Computed values

When Y(i) in diamond cubic Si (Fd-3m) (charge +1, spin 1, about C3v symmetry, nucleus: Si with 4 Si at 2.33 to 2.50 Å and 1 Y at 2.87 Å, 2.87 Å from the atom with the most spin, mean of 3 alike) is calculated with HSE (remark: the ground state is unsure; the isotropic part lacks core polarization), the isotropic ²⁹Si hyperfine parameter A_iso is -2.85 MHz and the axial component b of the ²⁹Si hyperfine tensor (A∥ = a + 2b) is -4.96 MHz.